With r²SCAN, we obtain for V₆Mo₅Ir (#71) a maximum ρλ over the transport axes of 9.73 ×10⁻¹⁶ Ω m².
Calculations on Zr3Cu4Ga4 (Immm) with r²SCAN yield a maximum ρλ over the transport axes of 25.3 ×10⁻¹⁶ Ω m².
Calculations on HfCuGaAl (#47) with r²SCAN yield a maximum ρλ over the transport axes of 17.0 ×10⁻¹⁶ Ω m².
With r²SCAN, we obtain for WCoPt₆ (#12) a maximum ρλ over the transport axes of 15.9 ×10⁻¹⁶ Ω m² and a spin polarization of the current of 10 %.